DFT results

[DFT (r2SCAN)] Pt6Cu5As [Immm, orthorhombic], (001) slab, 11.8 Å thick layer: theoretical E_g = 0.00 eV
[MACE-MPA-0 (machine-learned potential)] DyWB4 [Pbam], (010) surface, 11.6 Å film: E_surf = 2.33 J/m²
[DFT (PBEsol)] Ga4P3Sb [I-42m, tetragonal], (100) slab, 14.0 Å thick layer: IP = 4.67 eV
[DFT (r2SCAN)] V3Cr2Ru [P4/mmm]: V/N = 12.5 Å³/atom
[DFT (r2SCAN)] CrMnPd6 [P4/mmm, tetragonal], Re atom occupying a Mn lattice site (Re(Mn)), 1-in-4 replacement: N(E) within ~0.4 eV of E_F = 0.991 states/eV per atom, spin polarization near E_F = 31.96 %, total spin magnetic moment of the cell = 27.1 Bohr magnetons, maximum site-projected spin moment = 4.332 Bohr magnetons
[DFT (PBEsol)] Sn6Ge9Si [Cm, monoclinic], neutral Ge self-interstitial (Ge(i)), supercell size: 32 atoms (remark: doubtful: it relaxed to a cell whose proportions differ from the given one's by over 8%): N(E) within ~0.4 eV of E_F = 0.286 states/eV per atom
[DFT (PBEsol)] Au3Bi5Sb [P31m, trigonal], neutral Bi vacancy (V(Bi)) (3-fold site), supercell size: 27 atoms: N(E) within ~0.4 eV of E_F = 0.471 states/eV per atom
[PBEsol+D3(BJ)] BaZnO2 [Cmcm, orthorhombic], neutral O vacancy (V(O)) (site 2 of 2), 32-atom host supercell, chemical potentials taken from the elemental phases (remark: doubtful: it includes the strain energy of another functional's geometry): E_f = 5.01 eV
[hybrid DFT (HSE06)] HfNb3O6 [R-3], Se substituting for O (3-fold site), 1 in 24: theoretical maximum bandgap in the neighbourhood of the Fermi energy = 1.857 eV, theoretical gap between the highest occupied and lowest unoccupied levels = 1.857 eV
[DFT (r2SCAN)] Ag2SnSTe2 [Cm, monoclinic], Se atom occupying a Te lattice site (Se(Te)), 1-in-12 replacement (remark: doubtful: it includes the strain energy of another functional's geometry): substitution energy = -0.25 eV
[DFT (PBEsol)] TiFeIrGa [F-43m], (110) surface, 6.3 Å film: net magnetization = 0.32 μB/atom
[DD-PBE0] titanite-type CaGe2O5 [C2/c, monoclinic], P atom occupying an O lattice site (P(O)) (site 1 of 3), 1-in-20 replacement: theoretical maximum bandgap in the neighbourhood of the Fermi energy = 3.253 eV, theoretical gap between the highest occupied and lowest unoccupied levels = 3.253 eV, total spin magnetic moment of the cell = 1 Bohr magnetons, maximum site-projected spin moment = 0.469 Bohr magnetons
[DFT-LDA] NbMnFeAl [F-43m, cubic], (110) slab, 4.2 Å thick layer: electron work function = 4.59 eV
[r²SCAN+D3(BJ)] Pd3Se4 [C2/m, monoclinic], (110) slab, 10.9 Å thick layer: electron work function = 5.31 eV
[hybrid DFT (HSE06)] beta-MoSi2: theoretical maximum bandgap in the neighbourhood of the Fermi energy = 0.555 eV, theoretical gap between the highest occupied and lowest unoccupied levels = 0.555 eV
[hybrid DFT (HSE06)] Hf2RhAu3 [P4mm, tetragonal], (110) slab, 9.8 Å thick layer: theoretical E_g = 0.00 eV
[PET-MAD-S 1.6 (machine-learned potential)] Ba2SrCaTe4 [P2/m, monoclinic]: V/N = 39.2 Å³/atom
[DFT (PBEsol)] V3Mo, thin film exposing the (100) face, roughly 9 Å in thickness, a {100} face of the cubic parent, outermost vanadium substituted with chromium: net magnetization = 0.53 μB/atom
[DFT (PBEsol)] Y2Cu4AlGe3 [C222, orthorhombic], Sb atom occupying a Ge lattice site (Sb(Ge)) (5-fold site), 1-in-9 replacement: N(E) within ~0.4 eV of E_F = 0.311 states/eV per atom
[MS1] SnSi6C4Ge3 [P1], In substituting for Si (site 1 of 6), 1 in 18 (remark: doubtful: it includes the strain energy of another functional's geometry): substitution energy = -1.00 eV
[HSEsol] Ti2Pt2In [P4/mbm, tetragonal], (100) slab, 3.7 Å thick layer (remark: doubtful: it includes the strain energy of another functional's geometry): E_surf = 2.05 J/m²
[DFT (r2SCAN)] ScPS4, 2D slab: IP = 6.79 eV
[DFT (r2SCAN)] Ga6AsN5 [P31m, trigonal]: ρ = 6.031 g/cc, average nearest-neighbour interatomic distance = 1.996 Å, lattice constant a = 5.756 Å, c lattice constant = 5.406 Å, N–neighbour distance averaged over the 4 closest atoms = 1.983 Å, As–neighbour distance averaged over the 4 closest atoms = 2.344 Å
[DFT (r2SCAN)] Zr2VCo3 [P63/mmc, hexagonal], (10-10) slab, 13.0 Å thick layer: E_surf = 2.43 J/m²